First-principles data

| Formula | Symmetry | System | Theory | Remark | Result |
|---|---|---|---|---|---|
| ZrSi4C5 | P3m1 | - | PBEsol+SOC | - | CBM effective mass 0.82 m0 |
| HgGeO3 | R-3c | - | WC | - | ΔH_f -1.13 eV per atom |
| BeZnIBr3 | P1 | - | LAK | doubtful: it includes the strain energy of another functional's geometry | ΔH_f -1.14 eV per atom |
| ordered Pb2CdS1.5Se1.5 | C2/m | - | DFT-HSE06 | - | computed E_g^dir 1.348 eV |
| Rh2AgSi | P4/mmm | - | MACE-MPA-0 (machine-learned potential) | without LO-TO splitting | ω_max(Γ) 301 1/cm |
| ordered Sc0.25In0.25Al0.5N | P-4m2 | +2.4% biaxial strain in the (001) plane, other dimensions held | DFT-HSE06 | - | computed E_g^dir 3.029 eV; ΔE vs. the undeformed cell 15.94 meV/atom; mean biaxial stress (tension positive) 8.329 GPa |
| PS2 | C2 | - | r²SCAN+D3(BJ) | - | lowest zone-centre optic mode frequency (negative when imaginary) 37.75 1/cm |
| MgSc2Ga | P4/mmm | - | DFT-PBEsol | doubtful: two programs disagree under PBEsol | unscreened plasma frequency along c 3.764 eV |
| Mo2HfTaP4 | Pmm2 | - | r²SCAN+SOC | - | computed energy band gap 0.00 eV |
| InGa3PBi3 | P3m1 | - | r²SCAN+SOC | - | volume 30.6 Å3/atom |
| ordered Hf0.25Zr0.75O2 | P2/m | - | DFT-PBEsol | - | lowest zone-centre optic mode frequency (negative when imaginary) 85.63 1/cm; mean high-frequency relative permittivity 5.056; direction-averaged lattice contribution to the thermal conductivity at room temperature 12.50 W/m·K; mean phonon thermal conductivity κ_ph at room temperature, excluding phonon-isotope scattering 12.61 W/m·K; long-wavelength index of refraction (isotropic average) 2.248 |
| In2Zn2CdO6 | R3m | -1.5% biaxial strain in the (11-20) plane | DFT-r2SCAN | - | ΔE vs. the undeformed cell 3.233 meV/atom; mean biaxial stress (tension positive) -2.536 GPa |